formula & symmetry & theory & result \\
\hline
KTlMgBr4 & P21/m, #11 & HSE06 & computed band-gap energy 5.0 eV \\
TaNb5Ir2 & P-4m2, #115 & r2SCAN & Ta 5d projected DOS at the Fermi level (states/eV per Ta atom) 0.39; Nb 4d projected DOS at the Fermi level (states/eV per Nb atom) 0.51; Ir 5d projected DOS at the Fermi level (states/eV per Ir atom) 0.30 \\